{"compound": "In2Ga2AlSb5", "space_group": "R3m", "method": "PBE", "shear modulus (Hill average) [GPa]": 23.18, "Young's modulus (Hill average) [GPa]": 58.62, "elastic constant C11 [GPa]": 74.93, "elastic constant C12 [GPa]": 26.54, "elastic constant C13 [GPa]": 21.83, "elastic constant C33 [GPa]": 82.92}